Calculated properties

Compound  Space group  Case  Functional  Result
D019 WCo3  -  +1.2% biaxial strain parallel to (0001)  r2SCAN  density of states within about 0.2 eV of the Fermi level 0.597 states/eV per atom; spin polarisation near the Fermi level 21.22 %; largest spin moment on one atom 0.737 μB
Zr2Ta2NbCo  C2/m  -  LDA  density of states within about 0.2 eV of the Fermi level 0.812 states/eV per atom
monoclinic PdNb2S6  #12  +1% [010] uniaxial strain  r²SCAN+D3(BJ)  density of states within about 0.2 eV of the Fermi level 0.120 states/eV per atom; energy relative to the unstrained cell 0.978 meV/atom; uniaxial stress, positive in tension 1.739 GPa
LuTi2Ir2  I4/mmm  -  WC  density of states within about 0.2 eV of the Fermi level 0.917 states/eV per atom